DFT results

formula & system & method & remark & segregation energy from the same sort of site in bulk CoSi2 (negative if bound) (most stable site) [eV] \\
\hline
Cl substituting for Co at the Σ3 (112)[1-10] symmetric tilt grain boundary in fluorite CoSi2 & 0.96 solute atoms per nm² & RPBE & not checked against measurements & -0.41 \\